{"formula": "InBa2KTe3", "sg": "R3m", "xc": "at 0 K, r²SCAN+rVV10", "maximum r_ij^S [pm/V]": 12.12, "maximum clamped electro-optic figure of merit n³r [pm/V]": 157.0, "constant-strain n³r normalised by the permittivity along the field for the most favourable direction [pm/V]": 16.86}
{"formula": "Al2CO", "sg": "Pna2_1", "xc": "at 0 K, r²SCAN", "maximum r_ij^S [pm/V]": 2.18, "maximum clamped EO figure of merit n³r/ε_r (ε_r in the field direction) [pm/V]": 2.17, "clamped n³r along the optimal direction [pm/V]": 25.0}
{"formula": "TlKSe", "sg": "Pmn2_1", "xc": "at 0 K, r²SCAN+rVV10", "maximum r_ij^S [pm/V]": 10.59, "maximum clamped electro-optic figure of merit n³r [pm/V]": 167.6, "constant-strain n³r normalised by the permittivity along the field for the most favourable direction [pm/V]": 15.47}
{"formula": "AlScZn2O5", "sg": "P6_3/mmc", "xc": "at 0 K, the Pockels tensor", "maximum r_ij^S [pm/V]": 0.00, "maximum clamped EO figure of merit n³r/ε_r (ε_r in the field direction) [pm/V]": 0.00, "clamped n³r along the optimal direction [pm/V]": 0.0}
{"formula": "AgNbO3", "sg": "R3c", "xc": "at 0 K, r²SCAN", "maximum r_ij^S [pm/V]": 34.49, "maximum clamped electro-optic figure of merit n³r [pm/V]": 493.9, "maximum clamped EO figure of merit n³r/ε_r (ε_r in the field direction) [pm/V]": 12.53}
{"formula": "NbGaLiN3", "sg": "P2_1", "xc": "at 0 K, r²SCAN", "maximum r_ij^S [pm/V]": 2.13, "maximum clamped EO figure of merit n³r/ε_r (ε_r in the field direction) [pm/V]": 2.50, "clamped n³r along the optimal direction [pm/V]": 34.0}
{"formula": "Lu3B5O12", "sg": "Pmna", "xc": "at 0 K, the Pockels tensor", "maximum r_ij^S [pm/V]": 0.00, "maximum clamped EO figure of merit n³r/ε_r (ε_r in the field direction) [pm/V]": 0.00, "clamped n³r along the optimal direction [pm/V]": 0.0}
{"formula": "NbTa3Al4Na8O20", "sg": "P2_1/m", "xc": "at 0 K, the Pockels tensor", "maximum r_ij^S [pm/V]": 0.00, "maximum clamped EO figure of merit n³r/ε_r (ε_r in the field direction) [pm/V]": 0.00, "clamped n³r along the optimal direction [pm/V]": 0.0}